Calculated properties

With HSE06 on r²SCAN geometries, we obtain for a Ga atom (bonded to 5 O; 2.49 Å from the defect) at interstitial H (charge -1; as a hydroxyl; nearest metals Ga at 2.5 Å, In at 2.7 Å, In at 2.9 Å, In at 2.9 Å and In at 3.0 Å) in amorphous indium gallium zinc oxide with an atomic ratio of In:Ga:Zn = 3:2:1 (remark: such values missed their lab check; a learned potential made the glass; it may ionize in a larger cell; metals trap two of the electrons, and in HSE06 such forms are almost never as stable as charge +1; includes a lasting rearrangement of the glass) a quadrupole coupling C_Q of ⁷¹Ga of -13.5 MHz.
With r²SCAN on r²SCAN+rVV10 geometries, we obtain for reacted F2 (split into 2 × F (on Si)) on chlorine-passivated Si(111) surface with one Cl per outermost Si atom (surface coverage 0.87 nm⁻²) (remark: other products may be lower) a shift of the vacuum level by the adsorbate (relative to the adsorbate-free surface) of 0.26 eV.
Calculations on InAs (F-43m) with N on 6.25% of the As sites (1.1×10²¹ cm⁻³) (periodic array of neutral dopants, at the undoped r2SCAN+rVV10 lattice, no spin-orbit coupling) with TASK on r²SCAN geometries (remark: the same calculation in HSE06 missed its lab check) yield a theoretical change in the band gap on doping (between the host-like band edges) of -0.503 eV.
With DFT (r2SCAN), we obtain for Ca on Ga's site next to Li on Ga's site in beta-Ga2O3 (C2/m) (in its lowest form at each charge) (remark: the supercell may bias an open shell's anisotropy; not checked against measurements) a lowest principal value of the elastic dipole (positive if it expands the crystal) (charge -2, Fermi level at the valence band top) of 8.4 eV, a middle principal value of the elastic dipole (positive if it expands the crystal) (charge -2, Fermi level at the valence band top) of 15.4 eV and a highest principal value of the elastic dipole (positive if it expands the crystal) (charge -2, Fermi level at the valence band top) of 18.2 eV.
With TASK, we obtain for an interstitial Fe atom close to the interface between SiO2 and Si(001) (model no. 2) (bonded to 4 O (charge +2) or 6 Si (charge -2), 1.5 Å into Si from interface 1) (remark: one site in one model; includes a wider rearrangement of the stack; the defect moves or rebonds away from this site; a charge may be bound only by the small cell; its depth differs with its charge) an effective correlation energy U (charge +1) of 0.03 eV.
With TASK on r²SCAN geometries, we obtain for ZnO (space group P6_3mc) doped with 5.9×10²⁰ cm⁻³ of Ti replacing 1.39% of the Zn atoms (neutral dopants in a periodic supercell, undoped r2SCAN lattice parameters, without SOC) (remark: not checked against measurements) a dopant scattering potential for electrons (rms matrix element times cell volume, between states 0.40 Å⁻¹ apart and 0.54 eV from the band edge) of 54 eV Å³.
Calculations on P on Si's site next to Sn on Si's site in alpha-quartz SiO2 (P3221) (net spin 1 μB at charge 0 and 0 μB at charge -1, in a metastable form at charge 0) with HSE06 + one-dimensional multiphonon theory (remark: one vibration describes it poorly; such values missed their lab check badly, and real capture can be far faster) yield a direct multiphonon capture cross-section at 300 K (electron capture at charge 0) of 1e-16 cm², a direct multiphonon capture cross-section at 150 K (electron capture at charge 0) of 9.4e-17 cm², a direct multiphonon capture cross-section at 450 K (electron capture at charge 0) of 1.3e-16 cm², a direct multiphonon capture coefficient at 300 K (electron capture at charge 0) of 1.7e-09 cm³/s and an activation energy of the capture cross-section near 300 K (electron capture at charge 0) of 0.01 eV.
Calculations on Ni_{i} migration in cubic ZnS (path: the lowest for long-range travel, charge 0) with hybrid DFT (HSE06) (remark: not checked against measurements) yield a lowest principal value of the saddle's elastic dipole less the ground state's orientation average (positive if it expands the crystal) of -1.7 eV, a middle principal value of the saddle's elastic dipole less the ground state's orientation average (positive if it expands the crystal) of -1.6 eV and a highest principal value of the saddle's elastic dipole less the ground state's orientation average (positive if it expands the crystal) of 3.9 eV.
Calculations on the reaction Hf(SCH3)2* + Cl* + CH3SH(g) → Hf(SCH3)3* + HCl(g) at a top Hf atom (originally bonded to 4 O and 3 Cl) on chlorinated monoclinic HfO2(-111), with 9.2 Cl per nm² (1.31 nm² cell) with ωB97M-V//r²SCAN+rVV10 (remark: not checked against measurements; includes the strain of a crowded layer; may include a rearrangement of the surface) yield a reaction energy of the ligand's uptake of 0.34 eV.
Calculations on HN(CH3)2 adsorbed on the ScSi (010) face terminated by scandium and silicon (c axis shortest, b axis longest) with rev-vdW-DF2 yield a shortest bond from adsorbate N to surface Sc of 2.36 Å and a C-N bond length within the adsorbate of 1.47 Å.
Calculations on a C atom (in C5H5; bonded to H and 2 C, and to Al of the surface) of the adsorbed product of the step RuCp2 → Ru(C5H5)* + C5H5* on bare Al(111) slab (surface coverage 0.91 nm⁻²) with r²SCAN on r²SCAN+rVV10 geometries (remark: the product may have lower forms) yield a Bader charge of C (ground state) of -0.30 e, a Bader charge of C (with the core hole, counting its charge) of -1.36 e and an adsorbate's gain of Bader electrons with the core hole (which overstates the charge transfer) of 0.56.
Calculations on the transition state of the gas-phase protolysis Ni(CH2CHCH2)Cp + CH3CH(CH3)OH → Ni(CH3CH(CH3)O)Cp + CH3CHCH2 (singlet path) with ωB97X-D3(BJ) (remark: spin-contaminated) yield a H-C distance (forming bond) of 1.36 Å and a H-C Mayer bond order (forming bond) of 0.55.
With PBEsol ΔSCF on r²SCAN geometries, we obtain for C on N's site next to Ge on Al's site in wurtzite AlN (P63mc) (charge -2, atom: Al with 3 N at 1.91 to 1.92 Å and 1 C at 1.92 Å, 1.9 Å from the defect) (remark: such values missed their lab check, which had only other elements) a core-level Al 2p binding-energy shift (relative to the perfect crystal) of -1.34 eV.
Calculations on an In atom (bonded to 6 O; 3.85 Å from the defect) (the higher in coupling of 2 such) at an O vacancy holding two H (charge 0; as two H on metals; the missing O was bonded to 3 In; nearest metals In at 1.9 Å, In at 2.1 Å, In at 2.3 Å, In at 3.1 Å and Ga at 3.4 Å) in amorphous In-Ga-Zn oxide (In:Ga:Zn = 2:1:1) with LAK on r²SCAN geometries (remark: such values missed their lab check, which had only other elements; a learned potential made the glass) yield a quadrupole coupling C_Q of ¹¹⁵In of 251 MHz.
With hybrid DFT (HSE06), we obtain for substitutional Ag on the Zn site complexed with substitutional N on the O site (Ag_{Zn}–N_{O}) in ZnO (q = 0, S = 1, approximate C1 symmetry) (remark: the ground state is unsure) a net spin on all the Ag atoms of 0.44 electrons, a net spin on all the N atoms of 1.04 electrons, a net spin on all the O atoms of 0.41 electrons and a net spin on all the Zn atoms of 0.12 electrons.
Calculations on substitutional Cu on the Bi site (Cu_{Bi}) in orthorhombic SrBi2Ta2O9 (Cmc2_1, orthorhombic) with G₀W₀@r²SCAN + r²SCAN relaxation energies (remark: less sure for a partly filled d or f shell; the host's gap is unsure; a doubtful quasiparticle; not converged with the cell's size; not checked against measurements) yield a transition level above valence band (-1/-2) of 4.24 eV.
With ωB97M-V//r²SCAN+rVV10, we obtain for the reaction Ga* + 3 F* + NH3(g) → Ga vacancy + GaF3(NH3)(g) at a top Ga atom (originally bonded to 5 F) on non-crystalline GaF3 (surface unit cell of 1.39 nm²) (remark: not checked against measurements; one site of one small amorphous model) an overall reaction energy per atom removed of 1.32 eV.
Calculations on heavily vanadium-doped ZnO (P63mc, 2.78% of the zinc replaced, 1.2×10²¹ dopant atoms/cm³) (neutral dopants in a periodic supercell, undoped r2SCAN lattice parameters, without SOC) with LAK on r²SCAN geometries (remark: the same calculation in HSE06 missed its lab check) yield a theoretical change in the band gap (undoped host with as many electrons in jellium) of -0.009 eV, a rise of the absorption edge (undoped host with as many electrons in jellium) of 1.313 eV, an optical effective mass (undoped host with as many electrons in jellium) of 0.469 m_e and a unscreened plasma energy (undoped host with as many electrons in jellium) of 1.86 eV.
With rev-vdW-DF2, we obtain for the reaction H2O* → OH* + H* on Ru(10-15) precovered with 1.2 dmpd per nm² (1.69 nm² cell, dmpd: 2,4-dimethylpentadienyl) (remark: this method missed its lab check on clean surfaces' barriers; any barrier to entering the layer is left out) an energy of the transition state relative to the gas-phase reactant of -0.23 eV.
Calculations on an In atom (bonded to 5 O; to 6 O without the defect; 2.47 Å from the defect) at an O vacancy (charge +2; the missing O was bonded to 3 In and 1 Zn; nearest metals In at 2.5 Å, In at 2.6 Å, Zn at 2.7 Å, In at 2.9 Å and In at 3.4 Å) in amorphous In-Ga-Zn oxide (In:Ga:Zn = 3:1:1) with DFT (r2SCAN) (remark: such values missed their lab check, which had only other elements; a learned potential made the glass) yield a quadrupole coupling C_Q of ¹¹⁵In of 198 MHz and a field-gradient asymmetry η of 0.47.
Calculations on an O atom (bonded to 2 Ga and 1 Zn; 2.62 Å from the defect) at interstitial H (charge -1; as H on metal; nearest metals Ga at 1.8 Å, Zn at 1.8 Å, Zn at 2.8 Å, In at 2.9 Å and Ga at 3.1 Å) in amorphous indium gallium zinc oxide with an atomic ratio of In:Ga:Zn = 1:3:2 with DFT (r2SCAN) (remark: not checked against measurements; a learned potential made the glass; usually not the lowest form at this charge; without the cell's charged background, about 0.2 eV higher per unit of positive charge; with the core hole its sign may differ) yield an initial-state O 1s binding-energy shift (relative to its element's mean in the defect-free film) of -0.17 eV and an initial-state O 1s binding-energy shift (relative to the same atom without the defect) of -0.34 eV.
Calculations on a shorted capacitor of polar (Pca21) Hf0.5Zr0.5O2 (001) on Ti-ended TiN(111) and under Pd(111) (8 cation planes thick, ordered alloy, rock-salt TiN and fcc Pd strained to fit the film, abrupt single-domain model, polarization counted from cubic fluorite, polarized toward the top interface) with TASK on r²SCAN+rVV10 geometries (remark: not checked against measurements; the top electrode is strained by up to 5.4%) yield an out-of-plane electric field in the film (negative if it opposes the polarization) of 13.7 MV/cm.
With PBE0-D3(BJ)/SMD//B3LYP-D4, we obtain for the aqueous cleavage of the Si-Si bond of SiH(SiH3)2-SiH3 (a cluster model of silicon) by water (6 further explicit waters, in pure water, associative path) (remark: this method missed its lab check; the change with temperature is unreliable) a log10 of the Eyring rate per bond in s⁻¹ (80 °C, in pure water) of -8.1 and a log10 of the Eyring rate per bond in s⁻¹ (160 °C, in pure water) of -6.0.
Calculations on CHCNH on the (001) face of Al/Cu-terminated η2-CuAl in the b < c < a setting with rev-vdW-DF2 (remark: this method missed its lab check) yield a formation energy (against CH4(g), NH3(g) and H2(g)) of 2.78 eV.